Calculated properties

Cs3ZnCl5 (space group I4/mcm) was studied in DFT (LDA) (remark: doubtful: it includes the strain energy of another functional's geometry), where its E_f equals -2.1 eV per atom.
ζ′-Au5Sn was studied in PET-MAD-S 1.6 (machine-learned potential), where its E_f equals 0.0 eV per atom. In the lab, it shows a formation enthalpy of -34.8 kJ/mol (ζ′, hcp).
Within MACE-MPA-0 (machine-learned potential), VWSi4 (space group F222) is found to have an E_f of -0.4 eV per atom.
Within RPBE, InGaAlN3 (space group Cm, #8) (remark: doubtful: it includes the strain energy of another functional's geometry) is found to have an E_f of -0.5 eV per atom.
Within revTPSS, HfGeO4 (space group P-4m2) (remark: doubtful: it includes the strain energy of another functional's geometry) is found to have an E_f of -2.4 eV per atom.
HfSi3O8 (space group C222, #21) was studied in DFT-PBEsol, where its E_f equals -2.8 eV per atom.
Ta2Nb3N5 (space group Cm, #8) was studied in PET-MAD-S 1.6 (machine-learned potential), where its E_f equals -1.4 eV per atom.
Within TPSS, ZrPtNi2Si4 (space group Pm, #6) (remark: doubtful: it includes the strain energy of another functional's geometry) is found to have an E_f of -0.5 eV per atom.
Within MACE-MPA-0 (machine-learned potential), Pt5CoSi2Ge (space group Pm, #6) is found to have an E_f of -0.5 eV per atom.
ScTaInAs (space group Pmmn, #59) was studied in PET-OMAD-S (machine-learned potential), where its E_f equals -0.3 eV per atom.
Within DFT-r2SCAN, NiHfF6 (space group Fm-3m) (remark: doubtful: it includes the strain energy of another functional's geometry) is found to have an E_f of -3.4 eV per atom.
Within DFT (LDA), Rb2KVO8 (space group I-42m, #121) (remark: doubtful: it includes the strain energy of another functional's geometry) is found to have an E_f of -1.6 eV per atom.
Ga3Al3N5As (space group Cm, #8) was studied in PET-OMAD-S (machine-learned potential), where its E_f equals -0.7 eV per atom.
Within BLYP, VTaO4 (space group I41md) (remark: doubtful: it includes the strain energy of another functional's geometry) is found to have an E_f of -2.9 eV per atom.
BaNiO3-type BaTiS3 was studied in DFT-PBEsol (remark: doubtful: it includes the strain energy of another functional's geometry), where its E_f equals -1.7 eV per atom.
AuCuSn2 (space group Pnnm, #58) was studied in WC, where its E_f equals -0.1 eV per atom.
Within SevenNet-0 (machine-learned potential), Sr2SnTiO6 (space group I4/m, #87) is found to have an E_f of -2.7 eV per atom.
Within DFT-PBEsol, Au3AgSb (space group P2/m, #10) is found to have an E_f of 0.0 eV per atom.
Cu4Cd4AsP3 (space group P-43m, #215) was studied in DFT-PBE, where its E_f equals 0.1 eV per atom.
Within DFT-PBE, cubic CaTiO3 (space group Pm-3m) (started as Cmmm) is found to have an E_f of -3.1 eV per atom. Experiment gives CaTiO3 (Pnma) a formation enthalpy of -3.4422 eV/atom (298 K).
LiAlTaP3 (space group Ama2, #40) was studied in SCAN (remark: doubtful: it includes the strain energy of another functional's geometry), where its E_f equals -0.4 eV per atom.
InAl2As3 (space group P3m1, #156) was studied in DFT-PBE, where its E_f equals -0.4 eV per atom.
Within DFT-r2SCAN, Pt6Ge2Si (space group P-6, #174) (remark: doubtful: it includes the strain energy of another functional's geometry) is found to have an E_f of -0.4 eV per atom.
HfZrCrN3 (space group P3m1, #156) was studied in DFT-r2SCAN (remark: doubtful: it includes the strain energy of another functional's geometry), where its E_f equals -1.5 eV per atom.